1. hexagonal GaN, (10-10) facet, film thickness 8.4 Å: PBEsol theoretical bandgap 1.47 eV [experiment: bulk GaN (hexagonal, P63mc): band gap 3.4 eV]
2. monoclinic ordered Al0.5InGa0.5NAs (P2): RPBE theoretical bandgap 0.00 eV
3. Ga2AlInAs2BiSb (Pm): PBE+D3(BJ) theoretical bandgap 0.00 eV
4. zinc-blende ZnTe, (110) facet, film thickness 10.9 Å: LDA theoretical bandgap 1.91 eV [experiment: bulk ZnTe (F-43m): band gap 2.3 eV (300 K)]